Crystal, Space group, Case, Method, Result
PaGa2NaI8, "P2/m, #10", -, r²SCAN+rVV10, E_f -0.82 eV atom⁻¹
Au3V2Ta4C3, "C2/c, #15", -, r2SCAN, Ta 5d contribution to N(EF) in states per eV per Ta atom 0.70; V 3d contribution to N(EF) in states per eV per V atom 1.32; Au 5d contribution to N(EF) in states per eV per Au atom 0.17; C 2p contribution to N(EF) in states per eV per C atom 0.079
InSb2Te4, "Cmcm, #63", -, r²SCAN+rVV10, cell volume per atom 32.0 Å³/atom
Y2TlLiS4, "Cmcm, #63", -, r2SCAN, "calculated direct gap Eg,dir with spin-orbit coupling included 2.17 eV"
Y2SbP, "R-3m, #166", -, r²SCAN+rVV10, imaginary part of the interband dielectric function at 0.5 eV 4.0; imaginary part of the interband dielectric function at 0.75 eV 6.8; imaginary part of the interband dielectric function at 1 eV 10; imaginary part of the interband dielectric function at 1.25 eV 12; imaginary part of the interband dielectric function at 1.5 eV 12; imaginary part of the interband dielectric function at 2 eV 9.4
C5H11NO5, "Cc, #9", -, r²SCAN+rVV10, effective hole mass along the crystallographic c axis 3.2 m₀; effective hole mass mh along the reciprocal axis a* 25 m₀
NiFe2Mo, "I-4m2, #119", -, r2SCAN, plasma energy 4.36 eV; rms electron group velocity at EF 3.91 ×10⁵ m/s; resistivity–mean free path product (ρλ) 10.9 ×10⁻¹⁶ Ω m²; plasma frequency along the direction where it is lowest 3.37 eV; ħω_p (max) 4.78 eV; resistivity scaling figure of merit ρλ for the best axis 9.16 ×10⁻¹⁶ Ω m²
GaAg4, "I4/m, #87", -, r2SCAN, mean Ag Bader volume 17.4 Å^3; mean Ga Bader volume 15.6 Å^3
TiAu, P4/mmm, -, r2SCAN, nearest-neighbour Ti–Au distance 2.86 angstrom
C3H14FGe2InN2O7, "P-1, #2", -, r²SCAN+rVV10, nearest-neighbour H–O distance 0.97 angstrom; nearest-neighbour N–H distance 1.02 angstrom; nearest-neighbour H–C distance 1.09 angstrom; nearest-neighbour Ge–O distance 1.70 angstrom; nearest-neighbour Ge–F distance 1.75 angstrom; nearest-neighbour In–O distance 2.12 angstrom
Zn4IrSc, "F-43m, #216", -, HSE06, calculated band gap 0.99 eV
Al5MnHf, "P4/mmm, #123", -, r2SCAN, magnitude of CQ(Mn) 19.4 MHz; frequency of the uppermost Mn NQR line 5.81 MHz
Ta2BaN4, "Cc, #9", -, r2SCAN, cell volume per atom 19.4 Å³/atom
La2Co3CuGe4, P-4m2, -, r2SCAN, bulk modulus B0 104 GPa
AlNi2Y, "Pmma, #51", -, r2SCAN, "abs. cross section per particle volume (small sphere in water, 400–700 nm) 19 μm²/μm³; abs. cross section per particle volume (small sphere in water, 700–1350 nm) 4.8 μm²/μm³"
Au2RhSr6N, "P2_1/c, #14", -, r2SCAN, D(EF) 0.48 per eV per atom
Ag2Br2F, "Pnma, #62", -, r2SCAN, dip position in the reflection spectrum 470 nm; minimum reflectance of the dip 5 %
Zn2Au4MgLa, "R-3m, #166", -, r2SCAN, spectral width of the hyperbolic regime 0.00 eV; average interband ε₂ between 800 and 2500 nm 47
Ho5Ir2, C2/c, -, r2SCAN, elastic stiffness constant C46 -5.4 GPa
Zn4GaAl4, I4/mmm, -, r2SCAN, E_f 0.06 eV atom⁻¹
C11H17N3O4S, "P-1, #2", -, r²SCAN+rVV10, N 2p orbital occupancy per atom 3.6; VBM-referenced center of mass of the occupied N 2p partial DOS -5.71 eV; S 3p orbital occupancy per atom 4.4; VBM-referenced center of mass of the occupied S 3p partial DOS -1.48 eV
RuNbTa4, "Cmmm, #65", ruthenium-99 Mössbauer spectra, r2SCAN, δ(Ru) relative to metallic Ru 0.04 mm/s; Ru quadrupole interaction eQV_zz 0.37 mm/s; Vzz(Ru) 4.79 ×10²¹ V/m²; η of the EFG at Ru 0.43
Bi2Y4SbSe, "P2/m, #10", -, r²SCAN+rVV10, 450 nm reflectance 38 %; 550 nm reflectance 37 %; 633 nm reflectance 37 %; 650 nm reflectance 36 %
ZrIrB4, Pbam, -, r2SCAN, average interband ε₂ between 800 and 2500 nm 43
CoNa2KO4, "I-42m, #121", -, r²SCAN+U, magnetic moment 0.00 μ_B/atom
Pt7Rh4Ta, "P-1, #2", -, r2SCAN, Ta 5d contribution to N(EF) in states per eV per Ta atom 0.35; Rh 4d contribution to N(EF) in states per eV per Rh atom 1.74; Pt 5d contribution to N(EF) in states per eV per Pt atom 0.95
Au2KCs3As2, "Pm, #6", -, HSE06, calculated band gap 1.38 eV
La6GeSe2S3, "C2/m, #12", -, r²SCAN+rVV10, elastic stiffness constant C46 -12.4 GPa
Ta2Te3S, P-1, -, r²SCAN+rVV10, modulus of rigidity (G) 23.2 GPa; elastic modulus 58.3 GPa; Poisson ratio 0.25; theoretical density 8.45 g/cc; bulk modulus 33.7 GPa; A^U 3.8
La5Al2As, I4/mcm, -, r2SCAN, mean La Bader volume 27.5 Å^3; mean Al Bader volume 32.0 Å^3; mean As Bader volume 34.7 Å^3
C13H17ClN4O, "P-1, #2", -, r²SCAN+rVV10, nearest-neighbour H–Cl distance 1.97 angstrom
SnPt2Ca2, "C2/c, #15", -, r2SCAN, modulus of rigidity (G) 34.2 GPa; elastic modulus 89.8 GPa; Poisson ratio 0.31; theoretical density 8.66 g/cc; bulk modulus 79.3 GPa; A^U 0.35